DFT results

formula, symmetry, case, theory, remark, result
Sn3Ge3S4Se8, -, ultrathin sheet, r2SCAN+D3(BJ), -, hole effective mass (harmonic mean over directions) 0.370 m_e
V3C2, Cmcm, "Fe substituting for V (4-fold site), 1 in 18", HSE06, -, ΔE_sub 3.19 eV
W2MoCo3, Pmm2, "(110) surface, 4.3 Å film", HSE06, -, N(E) within ~0.2 eV of E_F 0.456 states/eV per atom
ordered Cd0.75Zn0.25S0.5Te0.5, "P3m1, trigonal", "(11-20)-oriented surface, 10.7 Å film", N12-SX, -, calculated minimum direct band gap 2.190 eV
Cd4LaZn, "Pmma, orthorhombic", -, r2SCAN, -, V/N 23.2 Å3/atom
2H-indium arsenide, -, "In-site Bi (Bi_In), 1 in 18", HSE06, doubtful, total magnetic moment per cell 0.000 μ_B
Pd2Ge, P31m, "Mn substituting for Ge (site 1 of 2), 1 in 9", r2SCAN+rVV10, -, ΔE_sub 1.23 eV
ScZr2Zn6, -, "(10-10) film, about 13 Å thick ({11-20} on the underlying hexagonal axes), with Mg for the outermost Zn", r2SCAN, -, N(E) within ~0.2 eV of E_F 0.771 states/eV per atom
Ga2Al3BSb5As, "Cm, monoclinic", -, MACE-MPA-0 (machine-learned potential), -, VRH shear modulus G 24.81 GPa; Hill Young's modulus E_H 64.69 GPa; highest Γ-point phonon frequency of the simulation cell 423.2 cm^-1; enthalpy of mixing ΔH_mix from the Cm end members Ga2Al3BAs6 and Ga2Al3BSb6 13.24 meV per atom; isotropic Poisson ratio (VRH) 0.304; empirically estimated Vickers hardness 3.746 GPa
BaSr2FeO5, -, "(010) slab, about 12 Å thick (on the ordered crystal's own axes), with S for the outermost O", HSE06, doubtful, E_vac − E_CBM 3.65 eV
SnGe5, Cmc21, "(110) surface, 12.3 Å film, hydrogen-capped", vdW-DF-C09, doubtful: it includes the strain energy of another functional's geometry, surface energy γ relative to the bulk crystal and gas-phase H2 0.429 J m-2
ordered Zr0.25Ti0.75Te2, "R-3m, rhombohedral", "ultrathin sheet, 3 layers", LDA (VWN), -, calculated E_gap 0.00 eV
HgZn2Te3, "Cm, monoclinic", "Te-site Cl (Cl_Te) (site 1 of 6), 1 in 18", PBEsol, doubtful, ΔE_sub 0.01 eV
Mg6TeSe5, "C2/m, monoclinic", -, vdW-DF-cx, doubtful: it includes the strain energy of another functional's geometry, enthalpy of mixing ΔH_mix from the Fm-3m end members MgSe and MgTe 16.82 meV per atom
Cu2TeBr6, "R-3, rhombohedral", "neutral Br vacancy (V_Br), 36-atom cell", r2SCAN+D4, -, total magnetic moment per cell 1 μ_B; largest atomic spin magnetic moment 0.339 μ_B
Nb3Ru, "Cmcm, orthorhombic", "(001)-oriented surface, 6.8 Å film", PET-OMAD-S (machine-learned potential), -, surface energy per unit area 2.45 J m-2
CdSnO3, Pnma, "Au substituting for Cd, 1 in 8", r2SCAN+rVV10, doubtful: it includes the strain energy of another functional's geometry, ΔE_sub 4.11 eV
Sr2Rh4GeSb3, "P-4m2, tetragonal", "neutral Rh vacancy (V_Rh) (site 1 of 3), 30-atom cell, from the pure elements", HSE06, doubtful: it includes the strain energy of another functional's geometry, ΔE_f 1.39 eV
TiRh2Al8, Immm, "neutral Al vacancy (next to 7 Al, 3 Rh and 1 Ti), 33-atom cell", r2SCAN, -, mean outward NN displacement Δr around the defect -0.034 Å; maximum host-atom displacement 0.230 Å
W3Si5Ge, "C2, monoclinic", -, optB88-vdW, -, enthalpy of mixing ΔH_mix from the P6222 end members WSi2 and WGe2 19.57 meV per atom
ordered Sc0.5Al0.5N, "P2/m, monoclinic", "Al-site Si (Si_Al) (site 2 of 2), 1 in 6", PBEsol, -, calculated max. energy gap near E_F 0.675 eV; calculated HOMO-LUMO gap 0.000 eV
VSn3Se8, "P-3m1, trigonal", -, rev-vdW-DF2, doubtful: the cell and its end members may not have kept one structure, enthalpy of mixing ΔH_mix from the P-3m1 end members SnSe2 and VSe2 54.72 meV per atom
InHBr, C2/m, -, PBEsol, -, V/N 28.8 Å3/atom
ZrSnS3Se, "Pmn2_1, orthorhombic", "ultrathin sheet, 5 layers", rVV10, doubtful, work function φ 6.27 eV